First-principles data

When Zr$_{2}$Mo$_{3}$Al intermetallic (R$\bar{3}$m) (constrained to the Zr$_{2}$V$_{3}$Al lattice) is calculated with r2SCAN, the electrical resistivity at 300 K is 18 μΩ-cm.
When CaPdAgSi$_{2}$ (calcium palladium silver silicide) (I$\bar{4}$m2) is calculated with r2SCAN, the electrical resistivity at 300 K is 15 μΩ-cm.
We ran r2SCAN on Mg$_{6}$Rh$_{2}$Pd intermetallic (P$\bar{3}$m1) and found that its electrical resistivity at 300 K is 7 μΩ-cm.
When TiCu$_{3}$ intermetallic (P6$_{3}$/mmc) is calculated with PBEsol, the electrical resistivity at 300 K is 40 μΩ-cm.
When Ru$_{5}$Cu intermetallic (P$\bar{6}$2m) is calculated with r2SCAN, the electrical resistivity at 300 K is 27 μΩ-cm.
We ran r2SCAN on SrAl2SiSn (P3m1) (remark: doubtful) and found that its electrical resistivity at 300 K is 90 μΩ-cm.
When L11 PtCu (R-3m) is calculated with r2SCAN, the electrical resistivity at 300 K is 3 μΩ-cm.
When Mg$_{2}$HfRh$_{4}$In intermetallic (P4/mmm) is calculated with r2SCAN, the electrical resistivity at 300 K is 6 μΩ-cm.
We ran PBEsol on LaPdIrGe$_{2}$ (lanthanum palladium iridium germanide) (I$\bar{4}$m2) and found that its electrical resistivity at 300 K is 68 μΩ-cm.
When Pd3S2 (R32) is calculated with r2SCAN, the electrical resistivity at 300 K is 34 μΩ-cm.
We ran PBEsol on Hf$_{2}$Zn intermetallic (I4/mmm) and found that its electrical resistivity at 300 K is 32 μΩ-cm.
When Hf$_{2}$NSe (R3m) is calculated with PBEsol, the electrical resistivity at 300 K is 53 μΩ-cm.